Calculated properties

Crystal; System; Functional; Remark; Result
amorphous sp²-bonded BN; reaction B-N + HCl → B-Cl + H-N of one molecule with one B-N bond, at one 1.44 Å bond picked for a low transition state, with the attacked B bonded to 3 N, and the leaving N to 3 B at angles of 106° and 112° to the bond, in the product; r2SCAN+rVV10; the glass is a bond-switching model; "Bader effective charge of the B being attacked 2.20 e; partial charge (Bader) on the leaving N -1.93 e; QTAIM charge of the molecule's Cl atom -0.75 e; Bader charge on the transferred H atom 0.44 e"
borophosphosilicate glass with a 3:2:14 molar ratio of boron to phosphorus to silicon (model composition Si₂₈B₆P₄O₇₅); reaction B-O + CH3OH → B-OCH3 + H-O of one molecule with one B-O bond, at one 1.36 Å bond picked as typical, with the attacked B bonded to 3 O, and the leaving O to 1 B and 1 Si at an angle of 124° to the bond, before the molecule comes; r2SCAN+rVV10; the glass is a bond-switching model; "Bader effective charge of the B being attacked 2.43 e; partial charge (Bader) on the leaving O -1.62 e"
boron-doped amorphous silica (4 B per 15 Si, Si₃₀B₈O₇₂ supercell); reaction B-O + HCl → B-Cl + H-O of one molecule with one B-O bond, one 1.37 Å B–O bond chosen for a low transition state, attacked B bonded to 3 O, leaving O bonded to 1 B and 1 Si at 130° to the bond, in the product; r2SCAN+rVV10; "the glass is a bond-switching model; the attacked bond doesn't fully break"; "Bader effective charge of the B being attacked 2.35 e; partial charge (Bader) on the leaving O -1.50 e; QTAIM charge of the molecule's Cl atom -0.73 e; Bader charge on the transferred H atom 0.69 e"